According to PBEsol, Al3HfZr (C2, no. 5) has a cell volume per atom of 18.0 Å³ per atom.

At the PET-MAD-S 1.6 (machine-learned potential) level, BaIn4P4Sr3 (I4mm, no. 107) shows a cell volume per atom of 30.2 Å³ per atom.

At the PBEsol level, Ni2PtRu (I-4m2, no. 119) shows a cell volume per atom of 12.3 Å³ per atom.

According to HSE06, TaW2 (P21/m) has a cell volume per atom of 16.4 Å³ per atom.

According to r²SCAN, MoRh2 (P21/m) has a cell volume per atom of 14.2 Å³ per atom.

According to r²SCAN, Na2Li2ZrSO3 (Cm) has a cell volume per atom of 13.4 Å³ per atom.

At the r²SCAN level, Pb3S2Se (C2/c, no. 15) shows a cell volume per atom of 27.6 Å³ per atom.

According to r²SCAN+D3(BJ)-ATM, CsRu2As2 (I4/mmm) has a cell volume per atom of 23.9 Å³ per atom.

According to PET-OMAD-S (machine-learned potential), Ir2NbV (P4/mmm, no. 123) has a cell volume per atom of 14.5 Å³ per atom.

According to PET-OMat-S+D3(BJ) (machine-learned potential), Al3As3In2Sb2 (I-4m2, no. 119) has a cell volume per atom of 27.5 Å³ per atom.

According to MACE-MPA-0 (machine-learned potential), ordered InP0.5Sb0.5 (Amm2, no. 38) (remark: doubtful) has a cell volume per atom of 26.1 Å³ per atom.

At the SevenNet-0 (machine-learned potential) level, Rh2Sc3Sn (P4/mmm, no. 123) shows a cell volume per atom of 18.9 Å³ per atom.